At the DFT-PBEsol level, Sn$_{2}$MgO$_{3}$ (C2/m) shows a volume per atom of 16.8 Å³/atom.
According to PET-MAD-S 1.6 (machine-learned potential), TaYN$_{2}$ (P6$_{3}$/mmc) has a volume per atom of 12.2 Å³/atom.